According to LDA, the cesium manganese chloride Cs₂MnCl₄ in I4/mmm, no. 139 (remark: not the ground state) has a volume of 29 Å³/atom. At the optB86b-vdW level, VCu7 in Fm-3m shows a density of states within about 0.2 eV of the Fermi level of 0.623 states/eV per atom, a spin polarisation near the Fermi level of 21.96 % and a largest spin moment on one atom of 2.092 μB.